Calculated properties

Compound	Case	Method	Remark	TS energy vs. isolated neutral passivated site + NH3(g) [eV]
•Si≡O3 defect near the interface of SiO2 on Si-strained Si0.5Ge0.5(001)	3.6 Å into the amorphous SiO2 from interface 2, total charge 0, reaction: Si-H + NH3 → Si-NH2 + H2	r²SCAN	one path at one site in one model; not checked against measurements	1.38